With RPBE//r²SCAN+rVV10, we obtain for the etch step (*O)SiF3 + HCl(g) → *OH + SiClF3(g) (HCl breaking the last Si-O back bond; once the site has reacted with 2 HF) on SiO2 (amorphous, free surface OH: 1.4 nm⁻²) (reaction site: Si, initial bonds to F: 1.56, 1.57 and 1.58 Å, to O: 1.59 Å, bond broken: 1.59 Å, cell area: 1.45 nm²) (remark: r2SCAN+rVV10 missed its lab check on barriers; one patch of a glass that a learned potential made; one site of one small amorphous model; the surface is metastable, as it has a lower form) an activation energy Ea with respect to the adsorbed reactant state of 1.29 eV, an E(TS) − E(separated reactants) of 1.40 eV, a reverse activation energy relative to the adsorbed products of 0.98 eV and an effective activation energy Ea,eff (largest rise from any state to any subsequent state, desorption included) of 1.40 eV.

Calculations on the reaction Ga-O + H2O → Ga-OH + H-O of one molecule with one Ga-O bond in vitreous InGaZnO4 (at a representative 1.84 Å Ga–O bond, with the attacked Ga coordinated by 4 O, and the leaving O by 2 Ga and 1 Zn at 115° and 122° to that bond) with r²SCAN+rVV10 (remark: barely checked against measurements; a learned potential made the glass; other bonds change too; probably about 0.2 eV too low, to judge by coupled cluster on molecules; the search is unsure in glasses with a metal; includes the molecule's move from another atom, where it may react more easily; the attacked bond doesn't fully break; a higher saddle may lie on the way) yield an ETS − E(lowest state of the molecule beside the bond) of 1.12 eV.

Calculations on the reaction H2 → H* + H* (dissociative adsorption) on adsorbate-free β-Ga2O3(010) (cell cross-section 1.37 nm² parallel to the surface) with RPBE//r²SCAN+rVV10 (remark: r2SCAN+rVV10 missed its lab check on barriers) yield an energy barrier measured from the adsorbed state of 0.10 eV and an apparent activation energy (TS relative to the separated reactants) of 0.13 eV.

Calculations on the reaction NH3(g) + CH3* → NH2* + CH4(g) (exchange with a surface group; the molecule's H atom bonds to the surface group's C atom, and the rest of the molecule stays on the surface) at a surface Ga atom on otherwise clean GaN(10-10) with one In atom in the nearest like top site that isn't bonded to the site (H adsorbed on a neighbouring N atom, 1.32 nm² slab cell) with r²SCAN+rVV10 (remark: not checked against measurements; a higher saddle may lie on the way; the barrier may be largely the molecule's release from another site; the saddle may be that of another motion) yield an energy barrier measured from the adsorbed state of 1.56 eV, an apparent activation energy (TS relative to the separated reactants) of -0.10 eV and a reverse activation barrier with an intermediate as starting state of 1.42 eV.

Calculations on the reaction CH3* + H* → CH4(g) (recombinative desorption) at neighbouring atoms of two dimers in one row (Ge-CH3 and Sn-H) on clean Ge(001)-(2×1) apart from the reaction site (cell cross-section 2.56 nm² parallel to the surface) with rev-vdW-DF2//r²SCAN+rVV10 (remark: r2SCAN+rVV10 missed its lab check on barriers) yield a ΔE‡ of 2.10 eV and a reverse activation energy from the adsorbed products of 2.10 eV.

Calculations on the reaction O-H* + TiCl4 → O-TiCl3* + HCl (first ligand exchange) on amorphous Al2O3 with 7.2 OH/nm² (cell cross-section 1.11 nm² parallel to the surface) with HSE06-D3(BJ)//r²SCAN+rVV10 (remark: r2SCAN+rVV10 missed its lab check on barriers; a lower path may exist; one patch of a glass that a learned potential made; other bonds change too) yield an energy barrier measured from the adsorbed state of 0.67 eV, an apparent activation energy (TS relative to the separated reactants) of -1.08 eV, a reverse activation energy from the adsorbed products of 0.33 eV and an Ea,overall incl. desorption (largest energy increase from any state to a later one) of 0.67 eV.

Calculations on the reaction SiH3CH3(g) → SiH3* + CH3* (dissociative adsorption; the two halves go to neighbouring atoms of two dimers in one row) at whichever two nearby dimer atoms give the lowest path (bare Ge and bare Ge) on clean Ge(001)-(2×1) (cell cross-section 2.56 nm² parallel to the surface) with RPBE//r²SCAN+rVV10 (remark: r2SCAN+rVV10 missed its lab check on barriers; a lower path may exist) yield an energy barrier measured from the adsorbed state of 1.54 eV, an apparent activation energy (TS relative to the separated reactants) of 1.72 eV, an energy barrier of the reverse step of 2.14 eV and an overall activation energy, largest rise from any state to a later one of 1.72 eV.

Calculations on the ligand transfer F* + BI3 → I* + BFI2, which hands I to a top Zn atom (originally bonded to 4 F and 1 O) on fluorinated (10-10) facet of wurtzite-phase ZnO carrying 11.9 F per square nanometre (simulation cell with a 1.34 nm² cross-section parallel to the surface) with HSE06-D3(BJ)//r²SCAN+rVV10 (remark: r2SCAN+rVV10 missed its lab check on barriers; a higher saddle may lie on the way; the surface is metastable, as it has a lower form) yield an energy barrier from the adsorbed state of 0.20 eV, an energy of the transition state relative to the isolated reactants of -1.40 eV and a reverse activation energy from the adsorbed products of 0.23 eV.

Calculations on the reaction Ga(CH3)2* + H* → GaCH3* + CH4(g) (elimination from an adsorbed fragment; the group's CH3 leaves with the other site's H) at two bonded surface atoms (Ge-Ga(CH3)2 and Ge-H) on otherwise passivated Si(110):H surface (calculated in a cell of 1.25 square nanometers) with rev-vdW-DF2//r²SCAN+rVV10 (remark: not checked against measurements) yield a reaction barrier of 1.69 eV and a reverse activation energy relative to the adsorbed products of 1.32 eV.

Calculations on the reaction Ge2H5* + H* → GeH2* + GeH4(g) (elimination from an adsorbed fragment; the group's GeH3 leaves with the other site's H, and its Ge atom bonds to that site) at the two atoms of one dimer (Si-Ge2H5 and Si-H) on otherwise H-covered Si(001)-2×1 (2.36 nm² cell) with RPBE//r²SCAN+rVV10 (remark: not checked against measurements; a higher saddle may lie on the way; the saddle covers only part of the step) yield a reaction barrier of 2.45 eV.

With rev-vdW-DF2//r²SCAN+rVV10, we obtain for the reaction O-H* + O-SiH2(NEt2)* → (O)2SiH2* + HNEt2 (later ligand exchange; following O-H* + SiH2(NEt2)2 → O-SiH2(NEt2)* + HNEt2; the grafted Si is bonded to one O of the surface) on hydroxylated monoclinic HfO2(001), with 7.6 bridging OH per nm² (1.06 nm² cell) (remark: r2SCAN+rVV10 missed its lab check on barriers) a reaction barrier of 0.76 eV and a reverse activation energy relative to the adsorbed products of 1.36 eV.

With rev-vdW-DF2//r²SCAN+rVV10, we obtain for the reaction W(CO)6 → W(CO)5* + CO* (dissociative adsorption) on Co(0001) clean surface (cell cross-section 0.84 nm² parallel to the surface) (remark: r2SCAN+rVV10 missed its lab check on barriers; a barrierless path may exist; a higher saddle may lie on the way) an energy barrier measured from the adsorbed state of 2.44 eV, an apparent activation energy (TS relative to the separated reactants) of -0.01 eV and an energy barrier of the reverse step of 2.55 eV.

Calculations on the reaction AlCl3(g) → AlCl2* + Cl* (dissociative adsorption; AlCl2 goes to the N rest atom and Cl to the In adatom) at an adatom and the nearest rest atom (bare In and bare N) on In-adatom-stabilized clean InN(000-1)-(2×2) surface (cell cross-section 1.30 nm² parallel to the surface) with r²SCAN+rVV10 (remark: this method missed its lab check on barriers; the saddle may be that of another motion) yield an energy barrier measured from the adsorbed state of 0.74 eV, an apparent activation energy (TS relative to the separated reactants) of -3.68 eV and an energy barrier of the reverse step of 0.73 eV.

With ωB97M-V//r²SCAN+rVV10, we obtain for the etch step *Zn + *SH + HCl(g) → *Zn-Cl + H2S(g) (HCl turning SH into H2S) on cubic (zinc-blende) ZnS(110) with one H2S per top Zn, 1/3 dissociated as SH + H (simulation cell with a 1.22 nm² cross-section parallel to the surface) (remark: not checked against measurements; the reference surface relaxed to a lower form) an energy barrier from the adsorbed state of 0.48 eV, an energy of the transition state relative to the isolated reactants of 0.14 eV and a reverse activation energy from the adsorbed products of 0.05 eV.

Calculations on the reaction AlCH3(g) + H* → AlH(CH3)* (insertion in a surface bond) at a surface Ga atom on H-passivated GaN(0001) (θ(H) = 3/4, in-plane cell area 1.05 nm²) with RPBE//r²SCAN+rVV10 (remark: not checked against measurements; a higher saddle may lie on the way; a lower path may exist) yield an energy barrier measured from the adsorbed state of 3.04 eV, an apparent activation energy (TS relative to the separated reactants) of 0.85 eV and an energy barrier of the reverse step of 2.28 eV.

Calculations on the reaction SiH3* + H* → SiH2* + H2(g) (elimination from an adsorbed fragment; the group's H leaves with the other site's H) at the two atoms of one dimer (Si-SiH3 and Si-H) on otherwise H-terminated 3C-SiC(001)-(2×1) surface (cell cross-section 1.52 nm² parallel to the surface) with r²SCAN+rVV10 (remark: not checked against measurements) yield a ΔE‡ of 2.90 eV.

Calculations on the reaction O-H* + InMe3 → O-InMe2* + CH4 (first ligand exchange) on hydroxylated monoclinic ZrO2(-111), with 2.3 terminal OH, 2.3 bridging OH and 2.3 H2O per nm² (1.33 nm² cell) with r²SCAN+rVV10 (remark: this method missed its lab check on barriers; other bonds change too) yield an energy barrier measured from the adsorbed state of 0.61 eV and an Ea,overall incl. desorption (largest energy increase from any state to a later one) of 0.61 eV.

With RPBE//r²SCAN+rVV10, we obtain for the reaction Ni(CO)4 → Ni(CO)3* + CO* (dissociative adsorption) on Al(111) clean surface (cell cross-section 1.10 nm² parallel to the surface) (remark: r2SCAN+rVV10 missed its lab check on barriers; the saddle may be that of another motion) a ΔE‡ (largest minimum-to-saddle-point energy rise) of 0.16 eV, an apparent activation energy (TS relative to the separated reactants) of 0.96 eV, a ΔE‡_rev, largest rise from a minimum to a saddle of 0.72 eV and an overall activation energy, largest rise from any state to a later one of 0.96 eV.

With ωB97M-V//r²SCAN+rVV10 with a CCSD(T) cluster correction, we obtain for the reaction N-SiH2Cl* + H → N-SiH2* + HCl (ligand's removal by a hydrogen atom; following N-H* + SiH2Cl2 → N-SiH2Cl* + HCl; the grafted Si is bonded to one NH of the surface) on β-Si3N4(0001) with 6.0 NH2 and 6.0 NH per nm² (1.50 nm² cell) (remark: not checked against measurements; a lower path may exist) an energy barrier measured from the adsorbed state of 0.94 eV, an apparent activation energy (TS relative to the separated reactants) of 0.91 eV, a reverse activation energy from the adsorbed products of 0.60 eV and an Ea,overall incl. desorption (largest energy increase from any state to a later one) of 0.94 eV.

Calculations on the reaction N2H4 → NHNH2* + H* (dissociative adsorption) on Au(111) clean surface (cell cross-section 1.16 nm² parallel to the surface) with r²SCAN+rVV10 (remark: this method missed its lab check on barriers) yield an energy barrier measured from the adsorbed state of 1.72 eV, an apparent activation energy (TS relative to the separated reactants) of 0.85 eV, an energy barrier of the reverse step of 0.31 eV and an overall activation energy, largest rise from any state to a later one of 1.72 eV.

With rev-vdW-DF2 on r²SCAN+rVV10 geometries, we obtain for the reaction Sr-O + NH3 → Sr-NH2 + H-O of one molecule with one Sr-O bond in vitreous SrTiO3 (at the bond giving the lowest saddle point located) (remark: barely checked against measurements; a learned potential made the glass; probably about 0.2 eV too low, to judge by coupled cluster on molecules; the search is unsure in glasses with a metal; the attacked bond doesn't fully break) an ETS − E(lowest state of the molecule beside the bond) of 0.54 eV.

With r²SCAN+rVV10, we obtain for the etch step CF3I(g) → CF3 (on 1 In) + I (on 1 P) (CF3I breaking its C-I bond) on bare (110) facet of InP (simulation cell with a 1.47 nm² cross-section parallel to the surface) (remark: not checked against measurements) an energy barrier from the adsorbed state of 0.94 eV, an energy of the transition state relative to the isolated reactants of 0.28 eV and an Eb,rev of 0.96 eV.

Calculations on the reaction PH3(g) → PH2* + H* (dissociative adsorption; PH2 goes to the In atom and H to the Sb atom) at two bonded surface atoms (bare In and bare Sb) on unpassivated clean InSb(110) surface (cell cross-section 1.80 nm² parallel to the surface) with rev-vdW-DF2//r²SCAN+rVV10 (remark: r2SCAN+rVV10 missed its lab check on barriers) yield an energy barrier measured from the adsorbed state of 1.45 eV, an apparent activation energy (TS relative to the separated reactants) of 0.92 eV and an energy barrier of the reverse step of 1.04 eV.